Calculated properties

Formula & Space group & Case & Functional & Remark & Result \\
\hline
the aqueous cleavage of the Si-N bond of Si(NH2)3-N(SiH3)2 (a cluster model of silicon nitride) by NH2OH (by its O) & - & 3 further explicit waters, etchant at 1 mol/L, associative path & r²SCAN-D4/SMD//B3LYP-D4 & this method missed its lab check; ωB97M-V's Si-N barriers are far below those from measured etch rates & Gibbs energy barrier at 25 °C (largest rise from the reactants or any minimum reached first) 60.5 kJ/mol; log10 of the Eyring rate per bond in s⁻¹ (25 °C, 1 mol/L of etchant) 2.2 \\
SiClF$_3$(ads) → SiClF$_2$(ads) + F(ads) on Si-terminated RhSi(011) (MnP type, axes b < a < c) & - & - & harmonic transition-state theory on r²SCAN+rVV10//rev-vdW-DF2 & the same calculation in rev-vdW-DF2 missed its lab check on barriers & log10 of the forward rate constant in s⁻¹ (200 °C) 4.4; log10 of the forward rate constant in s⁻¹ (300 °C) 5.8; log10 of the forward rate constant in s⁻¹ (400 °C) 6.7; log10 of the backward rate constant in s⁻¹ (300 °C, per site at unit coverages) -4.3; log10 of the reaction probability per collision from the gas (300 °C) -6.9 \\
cyclo[CH$_2$CH$_2$CHCHCH]* → CpH* + H* on Ir(211) & - & - & rev-vdW-DF2 & not checked against measurements & reaction energy (each species adsorbed separately) -0.79 eV \\
am-HfO$_2$ with a surface OH concentration of 6.7 per nm² & - & N atom (bonded to 2 C and Si) of intact adsorbed SiMe2(NMe2)2, at a coverage of 0.84/nm² & HSE06 ΔSCF on r²SCAN+rVV10 geometries & its lab check passed, but had no case like this; one small patch, and a learned potential made the glass & core-level N 1s binding energy (from the vacuum level of the adsorbate-free surface, calibrated to one measured line) 403.28 eV \\
amorphous mixed oxide of indium, gallium and zinc in the atomic proportions 2:1:1 & - & In atom (neighbours O at 2.12, 2.16, 2.20, 2.22, 2.23 and 2.30 Å; nearest metal Zn at 2.89 Å; 4.72 Å from the defect) at an O vacancy (charge +1; the missing O was bonded to 1 In, 2 Ga and 1 Zn; nearest metals Ga at 1.8 Å, Ga at 1.9 Å, In at 2.2 Å, Zn at 2.2 Å and In at 3.7 Å) & r2SCAN & a learned potential made the glass; this form is never the stable one in HSE06 & net s spin on the atom (in its PAW sphere) 0.003 electrons; net p spin on the atom (in its PAW sphere) 0.001 electrons; net d spin on the atom (in its PAW sphere) 0.001 electrons \\
the aqueous equilibrium [Ru(NO3)(H2O)5]²⁺ ⇌ [Ru(NO3)(OH)(H2O)4]⁺ + H⁺ & - & ligand, in any protonation state: nitrate & ωB97M-V/C-PCM//B3LYP-D4 with no outer waters and a literature proton hydration energy & the same calculation in ωB97M-V/SMD missed its lab check; a structure keeps a stray imaginary mode & pKa at 25 °C -9.9 \\
amorphous mixed oxide of indium, gallium and zinc in the atomic proportions 4:2:3 & - & O vacancy (charge +1; the missing O was bonded to 3 In; nearest metals In at 2.1 Å, In at 2.1 Å, In at 2.5 Å, Zn at 2.9 Å and In at 3.3 Å) & HSE06 on r²SCAN geometries & not checked against measurements; a learned potential made the glass; it may ionize in a larger cell; this form is never the stable one in HSE06 & standard deviation of the whole ESR pattern from In, Ga and H hyperfine splittings 238.4 mT; standard deviation of the whole ESR pattern from In, Ga and H hyperfine splittings (without the nucleus that adds most) 113.8 mT; participation ratio of the spin (as a share of a cell of about 170 atoms) 0.063 \\
HfZrO4 & Pc & Al on Zr's site, polar orthorhombic phase, Hf and Zr in alternate (001) planes, charge 0, spin 1/2, about C1 symmetry, nucleus: O with 2 Zr at 2.00 to 2.26 Å and 1 Hf at 2.13 Å, 2.68 Å from the atom with the most spin & HSE06 & a lower, rearranged state exists & principal ¹⁷O hyperfine value (smallest in size) -0.59 MHz; principal ¹⁷O hyperfine value (middle in size) -0.83 MHz; principal ¹⁷O hyperfine value (largest in size) -27.7 MHz; core-polarization part of the isotropic ¹⁷O hyperfine coupling 7.48 MHz \\
amorphous Si3N4 with 4.3 NH2 and 4.3 NH per nm² & - & band of the symmetric N-H stretch of NH2 bonded to Si (3 modes per cell), 1.2 nm² cell & PBEsol & such values missed their lab check in r2SCAN+rVV10; one small patch, and a learned potential made the glass & harmonic wavenumber (intensity-weighted mean) 3403 cm-1 \\
CH$_3$NCH$_2$ adsorbed on Al-terminated γ-TiAl(110) & - & - & rev-vdW-DF2 & this method missed its lab check & adsorption energy (negative if bound) -1.55 eV; formation energy (against CH4(g), NH3(g) and H2(g)) 1.56 eV \\
bare ruthenium(0001) & - & reaction [C2H3O2]* + TiCl4 → Cl* + [C2H3O2]TiCl3* at a full inhibitor layer of acetic acid (bound by AcOH → C2H3O2* + ½ H2; 7.6 per nm²), less one molecule per cell,, simulation cell cross-section 1.57 nm² & r²SCAN+rVV10 & not checked against measurements & reaction energy (from the separated reactants to the adsorbed products) -1.67 eV \\
SiH$_3$SiH$_2$* → SiH$_3$* + SiH$_2$* on Si-terminated CoSi$_2$(111) & - & - & harmonic transition-state theory on rev-vdW-DF2 & this method missed its lab check on barriers; a bond is so stretched that an adsorbate may be little more than its pieces; no saddle was found on the path & log10 of the forward rate constant in s⁻¹ (200 °C) 12.4; log10 of the forward rate constant in s⁻¹ (300 °C) 12.6; log10 of the forward rate constant in s⁻¹ (400 °C) 12.8 \\
surface decomposition of Rh(CH$_2$CHCH)* to Rh* + CH$_2$CHCH* over Rh(111) & - & - & RPBE//rev-vdW-DF2 & this method puts whole depositions too far uphill & reaction energy (each species adsorbed separately) 0.43 eV \\
amorphous InGaZnO4 with 6.9 OH per nm² & - & reaction [C4H9S]* + MoO2Cl2 → Cl* + [C4H9S]MoO2Cl at a full inhibitor layer of butanethiol (bound by BuSH + OH* → C4H9S* + H2O; 5.2 per nm²), less one molecule per cell,, 1.16 nm² cell & r²SCAN+rVV10 & an unconfirmed saddle; one patch of a glass that a learned potential made; the slab has a lower form & reacting Mo-S distance at the transition state 2.40 Å; reacting Cl-In distance at the transition state 2.77 Å; reacting Mo-Cl distance at the transition state 2.55 Å; reacting S-In distance at the transition state 2.84 Å \\
Ni(Me-amd)2 adsorbed on Ni(111) & - & Me-amd: N,N'-dimethylacetamidinate & optB88-vdW//rev-vdW-DF2 & the same calculation in rev-vdW-DF2 missed its lab check on binding energies & harmonic free energy of adsorption at 10 Pa (200 °C) -1.40 eV; harmonic free energy of adsorption at 10 Pa (300 °C) -0.99 eV; harmonic free energy of adsorption at 10 Pa (400 °C) -0.58 eV \\
amorphous In-Ga-Zn oxide (In:Ga:Zn = 2:3:1) & - & O atom (neighbours Zn at 1.98 Å (which has 4 O), In at 2.01 Å (3 O), In at 2.11 Å (5 O); 3.01 Å from the defect) at an O vacancy (charge +1; the missing O was bonded to 3 In; nearest metals In at 1.7 Å, In at 2.2 Å, In at 2.3 Å, Ga at 3.1 Å and Zn at 3.4 Å) & LAK on r²SCAN geometries & a learned potential made the glass; this form is never the stable one in HSE06 & net s spin on the atom (in its PAW sphere) 0.005 electrons; net p spin on the atom (in its PAW sphere) 0.044 electrons \\